Simulation summary

PBE0-D3(BJ)//ωB97X-D3(BJ) run on gas-phase ligand-exchange reaction WOCl₄ + Si₂H₆ → WH(O)Cl₃ + SiH₃SiH₂Cl (remark: not checked against measurements) finished: reaction enthalpy at 298 K = -7.3 kJ/mol
r2SCAN-D4//PBE0-D3(BJ) run on gas-phase reaction PtCp2 + H2O → PtCp(OH) + CpH (remark: not checked against measurements) finished: reaction enthalpy at 298 K = 99.5 kJ/mol
optB88-vdW//PBE0-D3(BJ) run on gas-phase reaction W(CH3)6 → W(CH2)(CH3)4 + CH4 (remark: not checked against measurements; a species has a lower, rearranged form) finished: reaction enthalpy at 298 K = -9.4 kJ/mol
r2SCAN-D4//PBE0-D3(BJ) run on gas-phase reaction Rh(EtCp)(chd) + NH3 → Rh(NH2)(chd) + EtCpH, chd: 1,3-cyclohexadiene (remark: not checked against measurements) finished: reaction enthalpy at 298 K = 191.4 kJ/mol
PBE0-D3(BJ)//ωB97X-D3(BJ) run on gas-phase reaction MoH2Cp2 + SiH3OSiOSiH3 → MoH(SiH(OSiH3)2)Cp2, second reactant: a molecular model of a twofold Si, which is a silylene; surface modeled: silica (remark: not checked against measurements) finished: reaction enthalpy at 298 K = -205.0 kJ/mol
CCSD(T)//PBE0-D3(BJ) run on gas-phase reaction Ti(OMe)4 + HF → TiF(OMe)3 + MeOH (remark: not checked against measurements) finished: reaction enthalpy at 298 K = -39.6 kJ/mol
PBE0-D3(BJ)//ωB97X-D3(BJ) run on the gas-phase abstraction NbF5 + H → NbF4 + HF (remark: the same calculation in ωB97M-V missed its lab check on transition metals' reaction enthalpies) finished: reaction enthalpy at 298 K = -46.5 kJ/mol
ωB97M(2)//PBE0-D3(BJ) run on the gas-phase reaction Al(CH3)2I → Al(CH3)2 + I (remark: not checked against measurements) finished: reaction enthalpy at 298 K = 366.9 kJ/mol
ωB97M(2)//PBE0-D3(BJ) run on gas-phase reaction As(NMe2)3 → AsH(NMe2)2 + MeN=CH2 (remark: not checked against measurements) finished: reaction enthalpy at 298 K = 103.6 kJ/mol
r2SCAN-D4//ωB97X-D3(BJ) run on gas-phase oxidative addition Ru(tmm)(CO)2 + CH3CH2I → Ru(C2H5)(tmm)I(CO)2, tmm: trimethylenemethane (remark: the same calculation in ωB97M-V missed its lab check on transition metals' reaction enthalpies; a species has a lower, rearranged form) finished: reaction enthalpy at 298 K = -41.4 kJ/mol
CCSD(T)//ωB97X-D3(BJ) run on bimolecular gas-phase abstraction step SiCl₃ + TaF₅ → SiCl₃F + TaF₄ (remark: the same calculation in ωB97M-V missed its lab check on transition metals' reaction enthalpies; strong spin-orbit coupling is left out) finished: reaction enthalpy at 298 K = -67.4 kJ/mol
ωB97M(2)//PBE0-D3(BJ) run on gas-phase reaction B(OMe)3 + H2O → B(OH)(OMe)2 + MeOH (remark: not checked against measurements) finished: reaction enthalpy at 298 K = 6.4 kJ/mol
PBE0-D3(BJ)//ωB97X-D3(BJ) run on gas-phase abstraction Ru(C2H5)Cp(CO)2 + H → Ru(CH3CH)Cp(CO)2 + H2 (remark: the same calculation in ωB97M-V missed its lab check on transition metals' reaction enthalpies) finished: reaction enthalpy at 298 K = -27.0 kJ/mol
ωB97M-V//ωB97X-D3(BJ) run on gas-phase oxidative-addition pathway from RhCl(CO)₂ + HI to RhHClI(CO)₂ (remark: this method missed its lab check on transition metals' reaction enthalpies) finished: reaction enthalpy at 298 K = -81.3 kJ/mol, Gibbs energy of reaction at 100 °C and 1 bar = -26.9 kJ/mol, Gibbs energy of reaction at 200 °C and 1 bar = -11.8 kJ/mol, Gibbs energy of reaction at 300 °C and 1 bar = 3.1 kJ/mol, Gibbs energy of reaction at 400 °C and 1 bar = 18.1 kJ/mol
CCSD(T)//PBE0-D3(BJ) run on gas-phase reaction AlH(N(CH3)2)2 → AlH(N(CH3)2)(CH3N) + CH3 (remark: not checked against measurements) finished: reaction enthalpy at 298 K = 362.1 kJ/mol
CCSD(T)//PBE0-D3(BJ) run on gas-phase reaction Al(CH3CH(CH3)O)I2 → Al(CH3CHO)I2 + CH3 (remark: not checked against measurements) finished: reaction enthalpy at 298 K = 368.8 kJ/mol
CCSD(T)//PBE0-D3(BJ) run on gas-phase reaction GaCl2(NHiPr) → GaHCl2 + HN=CMe2 (remark: not checked against measurements) finished: reaction enthalpy at 298 K = 120.3 kJ/mol
r2SCAN-D4//PBE0-D3(BJ) run on the gas-phase reaction TaF5 + H2S → TaF4(SH) + HF (remark: not checked against measurements) finished: reaction enthalpy at 298 K = 68.8 kJ/mol
ωB97M(2)//PBE0-D3(BJ) run on gas-phase reaction Sb(iPr)3 → SbH(iPr)2 + propene (remark: not checked against measurements) finished: reaction enthalpy at 298 K = 94.8 kJ/mol
CCSD(T)//PBE0-D3(BJ) run on gas-phase reaction HfF4 + NH3 → HfF3(NH2) + HF (remark: not checked against measurements) finished: reaction enthalpy at 298 K = 108.2 kJ/mol
PBE0-D3(BJ)//ωB97X-D3(BJ) run on gas-phase reaction Mo(cyclo[CH2CHCHCHCHCHCH])(CO)2 + SiH3NHSiH3 → MoH(cyclo[CH2CHCHCHCHCHCH])(N(SiH3)2)(CO)2, second reactant: a molecular model of an imide bridge; surface modeled: silicon nitride (remark: not checked against measurements) finished: reaction enthalpy at 298 K = -45.4 kJ/mol
r2SCAN-D4//ωB97X-D3(BJ) run on the gas-phase silylation HfF4 + SiH4 → Hf(SiH3)F3 + HF (remark: not checked against measurements) finished: reaction enthalpy at 298 K = 224.5 kJ/mol
CCSD(T)//ωB97X-D3(BJ) run on gas-phase reaction of MoF₆ with (CH₃)₂NNH₂ to form Mo(CH₃N(CH₃)NH)F₅ by proton transfer and HF elimination (remark: the same calculation in ωB97M-V missed its lab check on transition metals' reaction enthalpies) finished: reaction enthalpy at 298 K = -83.9 kJ/mol
PBE0-D3(BJ) run on gas-phase reaction SiH2(NMe2)2 → Si(NMe2)2 + H2 finished: reaction enthalpy at 298 K = 141.2 kJ/mol, reaction entropy at 298 K and 1 bar = 112 J/(mol K)